Simulation summary

At the DFT (PBEsol) level, the (100) ZrNi$_{2}$In$_{5}$ surface (#139) (4.3 Å film) shows a γ$_{surf}$ of 1.2 J m⁻².
According to r2SCAN meta-GGA, the (0001) Sr$_{3}$IrN$_{3}$ surface (#176) (7.9 Å film) has a γ$_{surf}$ of 0.7 J m⁻².
At the DFT-LDA level, the (100) BiGaO$_{3}$ surface (#62) (8.4 Å film) (remark: doubtful: it includes the strain energy of another functional's geometry) shows a γ$_{surf}$ of 1.2 J m⁻².
At the DFT-LDA level, the (110) ZrPd$_{2}$In surface (#123) (9.6 Å film) (remark: doubtful: it includes the strain energy of another functional's geometry) shows a γ$_{surf}$ of 1.3 J m⁻².
According to MACE-MPA-0 (machine-learned potential), the (10-10) surface of CoAl5 (P-3m1) (9.7 Å film) has a γ$_{surf}$ of 1.1 J m⁻².
At the PET-MAD-S 1.6 (machine-learned potential) level, the (100) Pd$_{4}$AuIn surface (#12) (8.4 Å film) shows a γ$_{surf}$ of 1.6 J m⁻².
According to r2SCAN meta-GGA, the (101) FePt$_{5}$Zn$_{4}$ surface (#123) (11.1 Å film) has a γ$_{surf}$ of 1.9 J m⁻².
At the r2SCAN meta-GGA level, the (001) Ti$_{2}$Fe$_{3}$Pt$_{4}$ surface (#12) (15.3 Å film) (remark: doubtful) shows a γ$_{surf}$ of 2.3 J m⁻².